hybrid DFT (HSE06) gives NiAu2 (C2/m, #12) (under 4 GPa pressure) a total magnetic moment per atom of 0.31 μB per atom.